Calculated properties

With HSE06-D3(BJ)//r²SCAN+rVV10 with a ωB97M-V cluster correction, we obtain for the etch step (*Ge)2(*GeH)GeF + HF(g) + NH3(g) → (*Ge)2GeF2 + *GeH2 + NH3(g) (HF breaking the Ge-Ge dimer bond, with NH3 as the proton's relay) on (100) germanium with a 2×1 dimer reconstruction and every dimer atom singly H-terminated (1.28 nm² surface cell) (remark: r2SCAN+rVV10 missed its lab check on barriers) a reaction barrier measured from the adsorbed initial state of 0.75 eV, a TS energy relative to isolated reactants of -0.22 eV, a backward barrier from the surface-bound products of 0.70 eV and an overall energy barrier (largest increase from any state to a subsequent one, including desorption) of 0.83 eV.
Calculations on the reaction HfCl4 → HfCl3* + Cl* at a full inhibitor layer of ethanol (bound by EtOH + OH* → C2H5O* + H2O; 5.6 per nm²), less one molecule per cell, on Cu2O(100) with 5.6 bridging OH per nm² (a model of copper's native oxide) (1.43 nm² cell, gas at 10 Pa) with transition-state theory on HSE06-D3(BJ)//r²SCAN+rVV10 (remark: not checked against measurements; a higher saddle may lie on the way; with estimated vibrations) yield an Arrhenius activation energy referenced to the adsorbed state at 250 °C of 0.31 eV, a log10(k/s⁻¹) from the adsorbed state at 250 °C of 9.9 and a log10(r_fwd / s⁻¹) per site at 250 °C, reverse reaction neglected of 4.1.
With rev-vdW-DF2//r²SCAN+rVV10, we obtain for the reaction [C2H3O2]* + Mo(C6H6)2 → [C2H3O2]Mo(C6H6)* + C6H6 at a full inhibitor layer of acetic acid (bound by AcOH → C2H3O2* + ½ H2; 5.6 per nm²) on clean TiN(100) (1.78 nm² supercell) (remark: not checked against measurements; a structure isn't fully relaxed) a final-state energy with products adsorbed, relative to reactants at infinite separation of 1.70 eV and an energy of the separated products relative to the separated reactants of 2.11 eV.
With transition-state theory on ωB97M-V//r²SCAN+rVV10, we obtain for trimethoxy(propyl)silane adsorbed on amorphous SiO2 with 4.1 OH/nm² (1.45 nm² supercell) (remark: not checked against measurements; one patch of a glass that a learned potential made; the slab has a lower form) an Arrhenius E_des for intact molecular desorption at 250 °C of 1.36 eV, a log10 of the first-order rate constant for molecular desorption in s⁻¹ at 150 °C of 4.3, a log10 of the first-order rate constant for molecular desorption in s⁻¹ at 250 °C of 7.4, a log10 of the first-order rate constant for molecular desorption in s⁻¹ at 350 °C of 9.5 and a log10 of the first-order rate constant for molecular desorption in s⁻¹ at 450 °C of 11.0.
With HSE06 on r²SCAN+rVV10 geometries, we obtain for a stack of MoS2, WS2 and WS2 (bottom to top) in AbA BcB CbC stacking (stacking order: bottom → top, anions: uppercase, in-plane lattices: strained to match) (remark: not checked against measurements) a CBM weight on layer 2 from the bottom of 0.00 % and a CBM weight on layer 3 from the bottom of 0.00 %.
With ωB97M-V/SMD//B3LYP-D4, we obtain for H2F3⁻-induced Si–H bond rupture in Si(SiH3)3-H (a molecular model of silicon) in aqueous media (3 additional explicit water molecules, 1 M etchant, associative mechanism) (remark: this method missed its lab check) a ΔE_elec of the reactant complex vs. separated reactants of -21.7 kJ mol⁻¹, an electronic energy change from the isolated reactants to the first TS (silicon–fluorine bond formation and 3 hydrogen transfers) of 27.0 kJ mol⁻¹, an E_elec rel. to isolated reactants (INT, adduct) of 11.6 kJ mol⁻¹, a relative electronic energy of TS2 (Si–H scission with H transfer, separated reactants = 0) of 36.7 kJ mol⁻¹ and a ΔE_elec of the product complex vs. separated reactants of -61.1 kJ mol⁻¹.
With harmonic transition-state theory on optB88-vdW//rev-vdW-DF2, we obtain for the step Al(CH3CH(CH2)CH3)F2* → AlF2* + CH3CH(CH2)CH3* on the Al/Ir-terminated IrAl(110) surface (remark: the same calculation in rev-vdW-DF2 missed its lab check on barriers; an earlier saddle may be higher; no saddle was found on the path) a base-10 logarithm of the forward reaction rate constant in s⁻¹ at 200 °C of 8.1, a base-10 logarithm of the forward reaction rate constant in s⁻¹ at 300 °C of 9.1, a base-10 logarithm of the forward reaction rate constant in s⁻¹ at 400 °C of 9.8, a log10 kb (s⁻¹ per site, unit coverages) at 300 °C of 8.3 and a log10 of the reactive uptake coefficient per gas-surface collision at T = 300 °C of 0.0.
With r²SCAN+rVV10 on r²SCAN geometries, we obtain for an added molybdenum atom in borosilicate glass with B:Si = 4:15 (charge state +1, averaged over cells) (remark: not checked against measurements; the glass is a bond-switching model) an activation barrier for moving 10 Å from the ground-state site of 0.63 eV.
With r²SCAN, we obtain for an O vacancy near the interface of amorphous HfO2 on amorphous InGaZn4O7 (2.0 Å into the amorphous InGaZn4O7 from interface 2, at a site bonded to 1 Ga + 1 In + 2 Zn) (remark: one site in one model; shallow levels aren't counted; the defect moves or rebonds away from this site; includes a wider rearrangement of the stack; a lower structure may be missing) a stable charge state across the a-InGaZn4O7 band gap of 2 e.
With r²SCAN, we obtain for an O atom (bonded to 1 Ga and 2 Zn; 3.37 Å from the defect) at interstitial H (charge -1; as a hydroxyl; nearest metals Ga at 2.5 Å, Ga at 2.7 Å, In at 2.7 Å, Ga at 3.3 Å and Zn at 3.3 Å) in low-density non-crystalline InGaZnO4 (mass density 5.24 g/cm³) (remark: not checked against measurements; a learned potential made the glass; metals trap two of the electrons, and in HSE06 such forms are almost never as stable as charge +1; includes a lasting rearrangement of the glass; without the cell's charged background, about 0.2 eV higher per unit of positive charge; with the core hole its sign may differ) an O 1s XPS binding energy shift (initial-state approximation) referenced to the mean of all O sites in the defect-free film of -0.07 eV and an initial-state oxygen 1s core-electron binding energy minus that of the same atom without the defect of -0.11 eV.
Calculations on the initial uptake of bis(ethylcyclopentadienyl)ruthenium after the inhibitor trimethoxy(propyl)silane (100 Pa; a full layer wherever it stays) on amorphous WO3 with 4.1 OH per nm² (a model of tungsten's native oxide) versus methylated amorphous SiO2 (a model of SiOCH), with 2.8 Si-CH3 and 1.4 OH per nm² (P_prec = 10 Pa) with transition-state theory on HSE06-D3(BJ)//r²SCAN+rVV10 (no better than guessing on published processes) (remark: r2SCAN+rVV10 missed its lab check on sticking probabilities; first steps on ideal surfaces, not a film's selectivity; one patch of a glass that a learned potential made; the slab may have a lower form; this approach missed its lab check on selectivity; uptake on SiOCH may be too high; uptake on oxidised W is rough) yield a log₁₀ of the uptake selectivity ratio, oxidized W over SiOCH, at 250 °C of -10.3 and a log₁₀ of the uptake selectivity ratio, oxidized W over SiOCH, at 350 °C of -9.4.
Calculations on interstitial H in amorphous In-Ga-Zn oxide (In:Ga:Zn = 4:1:1) (charge +1, as a hydroxyl whose O is bonded to Zn at 1.99 Å, In at 2.11 Å, with the next O 1.64 Å from H) with r²SCAN (remark: a learned potential made the glass; this method's wavenumbers just missed their lab check) yield a harmonic ν(O-H) of 2930 1/cm, a bond length d(O-H) of 1.004 Å and a net charge on H by Bader partitioning of 0.63 e.